DFT results

Crystal & Space group & Functional & Remark & Formation enthalpy [eV per atom] \\
\hline
AsCdSbSn & Cc & SevenNet-0 (machine-learned potential) & - & -0.10 \\
Si6GeCSn4 & C2 & HSE & - & 0.31 \\
ordered Sr$_{0.5}$Ca$_{0.5}$Sn$_2$Se$_3$ & C2/m & GGA-PBEsol & - & -0.96 \\
CGaW$_2$ & P6$_3$/mmc & LDA & - & 0.01 \\
ordered LaSe$_{0.75}$S$_{0.25}$At & Cm & SCAN+rVV10 & - & -2.08 \\
SnBi2Se2Te2 & R3m & r2SCAN+rVV10 & - & -0.32 \\
ordered TiTa$_{0.5}$Nb$_{0.5}$C$_2$ & P4mm & LDA & - & -0.83 \\
BaMg2AgIn & I4mm & r2SCAN+SOC & - & -0.29 \\
ordered Mg$_{0.25}$Zn$_{0.75}$Se$_{0.25}$S$_{0.5}$Te$_{0.25}$ & Amm2 & PET-MAD-S 1.6 (machine-learned potential) & - & -1.00 \\
ordered TiPtSn$_{0.5}$Si$_{0.5}$ & P-4m2 & GGA-PBEsol & - & -0.90 \\
ordered W$_{0.5}$Mo$_{0.5}$Rh & Pmm2 & AM05 & doubtful: it includes the strain energy of another functional's geometry & -0.20 \\
AgHg$_2$InSe$_4$ & I-42m & LDA & - & -0.27 \\
MgO$_6$TeTi & P312 & r²SCAN & - & -2.26 \\
BrISr & P4/nmm & SCAN+rVV10 & - & -2.37 \\
Li$_2$SSe$_2$Sn & Imm2 & MS0 & - & -0.92 \\
LiNOSi & R3m & LDA & doubtful: it includes the strain energy of another functional's geometry & -2.11 \\
Cr$_3$Nb & Immm & LDA & doubtful: it includes the strain energy of another functional's geometry & 0.13 \\
ordered CaSe$_{0.5}$Te$_{0.5}$ & P4/mmm & HSE & doubtful: it includes the strain energy of another functional's geometry & -1.98 \\
Zn2Sn2S3Se & Cm & GGA-PBEsol & - & -0.50 \\
ordered AlAs$_{0.25}$Sb$_{0.75}$ & P3m1 & PET-OMAD-S (machine-learned potential) & - & -0.17 \\
STeTlY & R3m & LDA & - & -1.31 \\
GeMg$_3$S$_8$Zn$_3$ & C2/m & AM05 & doubtful: it includes the strain energy of another functional's geometry & -0.77 \\
RhRu$_6$Ti & Fm-3m & PBEsol+SOC & doubtful: it includes the strain energy of another functional's geometry & -0.08 \\
Cd$_5$MgSSe$_5$ & R3 & r2SCAN+SOC & doubtful: it includes the strain energy of another functional's geometry & -0.89 \\
Al$_4$Ir$_5$W & P4/mmm & HSE & - & -0.98 \\
ordered MgZnSn$_{0.5}$Ge$_{0.5}$O$_4$ & C2/m & r2SCAN+D3(BJ) & doubtful: it includes the strain energy of another functional's geometry & -2.17 \\
SrV2O6 & C2/m & GGA-PBEsol & - & -2.63 \\
Al$_2$AsGa$_3$N$_2$P$_2$ & Cm & HSE & - & -0.50 \\
F$_3$InZn & Pm-3m & r²SCAN & - & -2.25 \\
Ga$_3$InSb$_5$Ti & R3m & r²SCAN & - & -0.14 \\
GaLaOTe$_2$ & Pca2$_1$ & GGA-PBEsol & - & -1.61 \\
Sr2Au & Cmce & TPSS & doubtful: it includes the strain energy of another functional's geometry & -0.44 \\